We ran HSE06 with spin-orbit coupling where it matters, at 300 K on olivine-type Mg2SnS4 and found that its HSE06 electron DOS mass is 0.51 m0.

When ZnIn2SnSb4 (space group I-42m) is calculated with HSE06 with spin-orbit coupling where it matters, at 300 K, the HSE06 electron DOS mass is 0.01 m0.

When Au2 Ba1 Ge1 Se4 (space group #23) is calculated with HSE06 with spin-orbit coupling where it matters, at 300 K, the HSE06 electron DOS mass is 0.44 m0.

When SnF3 (space group Fm-3m) is calculated with HSE06 with spin-orbit coupling where it matters, at 300 K, the HSE06 electron DOS mass is 1.30 m0.

When Au1 Ga1 S3 Zn1 (space group #8) is calculated with HSE06 with spin-orbit coupling where it matters, at 300 K, the HSE06 electron DOS mass is 0.17 m0.

When Ga5 P3 Se3 (space group #25) is calculated with HSE06 with spin-orbit coupling where it matters, at 300 K, the HSE06 electron DOS mass is 0.24 m0.

We ran HSE06 with spin-orbit coupling where it matters, at 300 K on Ag2 B1 In1 S4 (space group #82) and found that its HSE06 electron DOS mass is 0.22 m0.

We ran HSE06 with spin-orbit coupling where it matters, at 300 K on As4 Ga4 S1 Zn1 (space group #160) and found that its HSE06 electron DOS mass is 0.09 m0.

When Be1 Sb2 Sn1 (space group #122) is calculated with HSE06 with spin-orbit coupling where it matters, at 300 K, the HSE06 electron DOS mass is 0.52 m0.

When In2 S7 Sn1 Sr2 (space group #11) is calculated with HSE06 with spin-orbit coupling where it matters, at 300 K, the HSE06 electron DOS mass is 1.37 m0.

We ran HSE06 with spin-orbit coupling where it matters, at 300 K on Hg1 Se4 Sn1 Tl2 (space group #121) and found that its HSE06 electron DOS mass is 0.58 m0.

When Cu1 Ga1 Ge1 S4 (space group #82) is calculated with HSE06 with spin-orbit coupling where it matters, at 300 K, the HSE06 electron DOS mass is 0.40 m0.

We ran HSE06 with spin-orbit coupling where it matters, at 300 K on F8 Sb2 Zn1 (space group #14) (carriers: electrons) and found that its HSE06 electron DOS mass is 1.59 m0.

We ran HSE06 with spin-orbit coupling where it matters, at 300 K on Br6 Ni1 Sn1 (space group #163) (remark: without spin-orbit coupling) and found that its HSE06 electron DOS mass is 1.07 m0.

We ran HSE06 with spin-orbit coupling where it matters, at 300 K on monoclinic Ba2TiO4 (carriers: electrons) and found that its HSE06 electron DOS mass is 0.78 m0.

When Mo1 O6 P1 Tl1 (space group #70) is calculated with HSE06 with spin-orbit coupling where it matters, at 300 K, the HSE06 electron DOS mass is 3.61 m0.

We ran HSE06 with spin-orbit coupling where it matters, at 300 K on As1 K1 Zn1 (space group #187) and found that its HSE06 electron DOS mass is 0.13 m0.

We ran HSE06 with spin-orbit coupling where it matters, at 300 K on stannite Cu2BeSnS4 and found that its HSE06 electron DOS mass is 0.26 m0.

When As4 Ge2 Sr3 (space group #14) is calculated with HSE06 with spin-orbit coupling where it matters, at 300 K, the HSE06 electron DOS mass is 1.78 m0.

We ran HSE06 with spin-orbit coupling where it matters, at 300 K on BaSiTeO6 (space group P312) and found that its HSE06 electron DOS mass is 0.55 m0.

When kesterite Cu2ZnSnSe4 (space group I-4) is calculated with HSE06 with spin-orbit coupling where it matters, at 300 K, the HSE06 electron DOS mass is 0.10 m0.

When ilmenite-type ZnGeO3 (space group R-3) is calculated with HSE06 with spin-orbit coupling where it matters, at 300 K, the HSE06 electron DOS mass is 0.27 m0.

We ran HSE06 with spin-orbit coupling where it matters, at 300 K on Ag2 Ga1 In1 Te4 (space group #82) and found that its HSE06 electron DOS mass is 0.09 m0.

When Ba2GeAs2 (space group P21/c) is calculated with HSE06 with spin-orbit coupling where it matters, at 300 K, the HSE06 electron DOS mass is 1.60 m0.